First-principles data

Calculations on Mg2ZnO3 in C2/m (C2/m ordering, 44% unlike pairs) with MACE-MPA-0 (machine-learned potential) yield an energy of formation of -2.37 eV per atom.
Calculations on Mn2Ag2F7 in Imma with PBE+U yield an energy of formation of -2.28 eV per atom.